Sc2CaO4 (#62)
functional: r²SCAN
average net Bader charge per Ca atom: 1.57 e
average net Bader charge per Sc atom: 2.07 e
average net Bader charge per O atom: -1.43 e